Simulation summary

Calculations on a neutral v_Cu center (site 2 of 5) in SrZrCu10 [Pmmm, No. 47] (24-atom supercell) with r2SCAN+rVV10 yield a density of electronic states g(E) within roughly 0.4 eV on either side of the Fermi level of 0.520 states/eV per atom.

With r2SCAN+SOC, we obtain for an Ag_Bi center in Au4InBiSb2 [I4/mmm, No. 139] (sublattice concentration 1/4) a density of electronic states g(E) within roughly 0.4 eV on either side of the Fermi level of 0.458 states/eV per atom.

Calculations on Ga3Al2N3Sb2 [Cm] with SCAN+rVV10 yield a density of electronic states g(E) within roughly 0.4 eV on either side of the Fermi level of 0.104 states/eV per atom.

With MS0, we obtain for a neutral O interstitial in Hf3ZrO [P1] (30-atom cell) a density of electronic states g(E) within roughly 0.4 eV on either side of the Fermi level of 0.547 states/eV per atom.

With r²SCAN, we obtain for a neutral Ca_i center in Ca2Au4InAl3 [P-4m2, No. 115] (30-atom supercell) a density of electronic states g(E) within roughly 0.4 eV on either side of the Fermi level of 0.394 states/eV per atom.

Calculations on vanadium on the Pd site in L10 MnPd [P4/mmm, No. 123] (sublattice concentration 1/16) with r²SCAN yield a density of electronic states g(E) within roughly 0.4 eV on either side of the Fermi level of 0.415 states/eV per atom, a spin polarisation near the Fermi level of 8.23 %, a cell spin magnetic moment of 4.237 μ_B and a largest local magnetic moment (spin contribution) of 4.257 μ_B.

With HSE, we obtain for Ga2SbBi [I-42d] a density of electronic states g(E) within roughly 0.4 eV on either side of the Fermi level of 0.028 states/eV per atom.

Calculations on a neutral v_Ga center in Mg2InGa [P4/mmm, No. 123] (32-atom supercell) with HSE yield a density of electronic states g(E) within roughly 0.4 eV on either side of the Fermi level of 0.356 states/eV per atom.

With GGA-PBEsol, we obtain for an As_Sn center (site 3 of 4) in NiAuSn6 [C2/m, No. 12] (sublattice concentration 1/24) a density of electronic states g(E) within roughly 0.4 eV on either side of the Fermi level of 0.464 states/eV per atom.

Calculations on Mg3Zn9Al2 [Immm, No. 71] with r²SCAN yield a density of electronic states g(E) within roughly 0.4 eV on either side of the Fermi level of 0.279 states/eV per atom.

With HSE, we obtain for Cs2NbClI5 [I4mm, No. 107] a density of electronic states g(E) within roughly 0.4 eV on either side of the Fermi level of 0.339 states/eV per atom.

Calculations on a neutral v_Sn center (site 1 of 5) in AuCu5Sn5Bi [P1, No. 1] (24-atom supercell) with AM05 yield a density of electronic states g(E) within roughly 0.4 eV on either side of the Fermi level of 0.376 states/eV per atom.

Calculations on a neutral Ir_Ag center in Ba2IrAgC [P4/mmm, No. 123] (30-atom supercell) with TM yield a density of electronic states g(E) within roughly 0.4 eV on either side of the Fermi level of 0.402 states/eV per atom.

With r²SCAN, we obtain for LiLa4Ti3O12 [P-1, No. 2] a density of electronic states g(E) within roughly 0.4 eV on either side of the Fermi level of 0.182 states/eV per atom, a spin polarisation near the Fermi level of 61.70 % and a largest local magnetic moment (spin contribution) of 0.418 μ_B.

Calculations on a neutral Ag_Cu center (14-fold site) in Ag2Cu3Al8 [Cmmm, No. 65] (26-atom supercell) with HISS yield a density of electronic states g(E) within roughly 0.4 eV on either side of the Fermi level of 0.206 states/eV per atom.

Calculations on a neutral v_Ta center (6-fold site) in Ta3InB2 [P63/mmc, No. 194] (36-atom supercell) with r²SCAN yield a density of electronic states g(E) within roughly 0.4 eV on either side of the Fermi level of 0.352 states/eV per atom.

Calculations on Mg2In5Bi [Pbam] with GGA-PBEsol yield a density of electronic states g(E) within roughly 0.4 eV on either side of the Fermi level of 0.449 states/eV per atom.

Calculations on a Hg_Ga center in Ti3Ga2O [P4132, No. 213] (sublattice concentration 1/8) with rev-vdW-DF2 yield a density of electronic states g(E) within roughly 0.4 eV on either side of the Fermi level of 0.574 states/eV per atom.

With HSE, we obtain for a neutral N_i center in YbGa2Al2 [I4/mmm, No. 139] (25-atom supercell) (remark: doubtful) a density of electronic states g(E) within roughly 0.4 eV on either side of the Fermi level of 0.232 states/eV per atom.

Calculations on Hf3TiSe4Te4 [P3m1, No. 156] with optB88-vdW yield a density of electronic states g(E) within roughly 0.4 eV on either side of the Fermi level of 0.329 states/eV per atom.

With r²SCAN, we obtain for Ca4MgAg [P4/mmm, No. 123] a density of electronic states g(E) within roughly 0.4 eV on either side of the Fermi level of 0.846 states/eV per atom.

With HSE, we obtain for a neutral Ga_Pd center (site 2 of 3) in La2Pd4CuGa3 [P-4m2, No. 115] (30-atom supercell) a density of electronic states g(E) within roughly 0.4 eV on either side of the Fermi level of 0.502 states/eV per atom.

Calculations on a neutral Nb vacancy (next to 6 Mo, 6 Nb and 2 W) in Nb5W2Mo5 [C2/m] (36-atom cell) with BEEF-vdW yield a density of electronic states g(E) within roughly 0.4 eV on either side of the Fermi level of 0.716 states/eV per atom.

With r2SCAN+rVV10, we obtain for a Cd_Al center (11-fold site) in Ni6ZnAl8 [R-3, No. 148] (sublattice concentration 1/16) a density of electronic states g(E) within roughly 0.4 eV on either side of the Fermi level of 0.329 states/eV per atom.